compound, space group, system, functional, remark, result
alpha-cristobalite BeF2, P41212, -, r2SCAN, -, isochoric specific heat at 298 K 1.05 J/(g K)
Mg6Cu16Si7, Fm-3m, -, r2SCAN, -, mean phonon frequency (Mg) 212 cm-1; mean phonon frequency (Cu) 154 cm-1; mean phonon frequency (Si) 289 cm-1
Bi2FeO6, P321, -, r²SCAN+U, has imaginary modes; without LO-TO splitting, highest zone-center phonon 595 cm-1
tetragonal Ta2Ir2GaSb, "I-42d, #122", for T = 600 K, r2SCAN, -, lattice thermal conductivity 9.2 W/(m K); isotopically pure lattice thermal conductivity 9.3 W/(m K); lattice thermal conductivity in 100 nm grains 6.1 W/(m K); lattice thermal diffusivity 4.3 mm²/s; isochoric heat capacity 2.16 MJ/(m³ K); heat capacity weighted anharmonic linewidth percent of frequency 0.59
AlGeSe, R-3m, -, HSE06+SOC, -, undoped Seebeck coefficient with scattering by density of states (600 K) 823 μV/K; undoped Seebeck coefficient with scattering by density of states (900 K) 526 μV/K
trigonal Mg3Si2O5(OH)4, "P31m, #157", -, r²SCAN+rVV10, without LO-TO splitting, highest zone-center phonon 3852 cm-1
tetragonal Zr2Pt2AlBi, "I-42d, #122", -, r2SCAN, -, mean phonon frequency (Zr) 181 cm-1; mean phonon frequency (Pt) 116 cm-1; mean phonon frequency (Al) 265 cm-1; mean phonon frequency (Bi) 109 cm-1
BaAg2SnSe2S2, C2, -, r²SCAN+rVV10 and r²SCAN, signs depend on the cell's orientation, piezoelectric strain coefficient (d14) -0.2 pC/N; piezoelectric strain coefficient (d16) 14.1 pC/N; piezoelectric strain coefficient (d21) 5.0 pC/N; piezoelectric strain coefficient (d22) 1.6 pC/N; piezoelectric strain coefficient (d23) -2.3 pC/N; piezoelectric strain coefficient (d25) 2.4 pC/N
cubic RuPdP, "F-43m, #216", -, r2SCAN, -, resistivity rise at 300 K 0.38 % per K; resistivity at 77 K 0.68 μΩ cm; resistivity of 8nm wire along best of three axes at 300 K 17 μΩ cm; current weighted mean free path at 300 K 19 nm; Drude lifetime at 300 K 23 fs; electronic thermal conductivity by Wiedemann Franz at 300 K 140 W/(m K)
monoclinic Cu2SiS3, "Cc, #9", -, r2SCAN, -, highest mode slope 6.1 cm-1/GPa; highest mode Gruneisen parameter 0.97; least Gruneisen parameter of modes from 50 cm-1 0.0; bulk modulus 89 GPa
trigonal ordered CdTe0.8Se0.2, "P3m1, #156", for T = 300 K, r²SCAN+rVV10, -, frequency below which heat is carried (50%) 25 cm-1; frequency below which heat is carried (90%) 61 cm-1
tetragonal ordered Cd0.5Zn0.5Te, "I-42d, #122", -, r²SCAN+rVV10, without LO-TO splitting, highest zone-center phonon 182 cm-1
monoclinic CaWSbO6, "C2/c, #15", -, r²SCAN+U, has imaginary modes; without LO-TO splitting, highest zone-center phonon 715 cm-1
calcium carbonate-IIIb, -, holes, r²SCAN+SOC, -, Seebeck coefficient at 900 K (doping 1e+18 per cm³) 797 μV/K; Seebeck coefficient at 900 K (doping 1e+19 per cm³) 599 μV/K; Seebeck coefficient at 900 K (doping 1e+20 per cm³) 401 μV/K; Seebeck coefficient at 900 K (doping 1e+21 per cm³) 203 μV/K
monoclinic Bi2Ti4O11 (bismuth tetratitanate), "C2/m, #12", holes, r²SCAN+SOC, -, highest power factor over relaxation time (300 K) 11 ×10¹⁰ W/(m K² s); highest power factor over relaxation time (600 K) 18 ×10¹⁰ W/(m K² s); highest power factor over relaxation time (900 K) 27 ×10¹⁰ W/(m K² s)
CaHfWO6, P-31c, -, r2SCAN, -, vibrational free energy (50 K) 67 meV/atom; vibrational free energy (100 K) 66 meV/atom; vibrational free energy (200 K) 55 meV/atom; vibrational free energy (298 K) 38 meV/atom; vibrational free energy (600 K) -51 meV/atom; vibrational free energy (1000 K) -223 meV/atom
LiMo2SbO8, C2/c, -, r2SCAN, -, electron Frohlich coupling 4.39; electron polaron binding 306 meV; hole Frohlich coupling 4.38; hole polaron binding 310 meV; mean longitudinal polar phonon 66 meV
CaSc2Pd3, P4/mmm, -, r2SCAN, -, plasma energy (a) 5.7 eV; plasma energy (c) 5.4 eV
Ca2FeTaO6, P21/c, -, r²SCAN+U and HSE06, -, strongest infrared line 211 cm-1; strongest infrared line's intensity 1929 km/mol; total infrared intensity 12666 km/mol; highest polar longitudinal frequency 755 cm-1
tetragonal BaIr2B2, "I4/mmm, #139", -, PBEsol+SOC, -, resistivity at 300 K 25.0 μΩ cm
BiMg2InO6, R3, -, r2SCAN, -, "rms displacement at 298 K (Bi, c) 0.058 Å; rms displacement at 298 K (Bi, perpendicular to c) 0.055 Å; rms displacement at 298 K (Mg, c) 0.077 Å; rms displacement at 298 K (Mg, perpendicular to c) 0.071 Å; rms displacement at 298 K (In, c) 0.067 Å; rms displacement at 298 K (In, perpendicular to c) 0.062 Å"
orthorhombic SrZn2Ti2O7, "Imm2, #44", for T = 600 K, r2SCAN, -, frequency below which heat is carried in 100 nm grains (50%) 78 cm-1; frequency below which heat is carried in 100 nm grains (90%) 392 cm-1
orthorhombic Mg(OH)F (magnesium hydroxyfluoride), "Pnma, #62", -, r2SCAN, -, "rms displacement at 298 K (H, a) 0.185 Å; rms displacement at 298 K (H, b) 0.180 Å; rms displacement at 298 K (H, c) 0.106 Å; rms displacement at 298 K (F, a) 0.091 Å; rms displacement at 298 K (F, b) 0.089 Å; rms displacement at 298 K (F, c) 0.098 Å"
PdIr2F9, P321, -, r2SCAN, -, calculated band gap 0.00 eV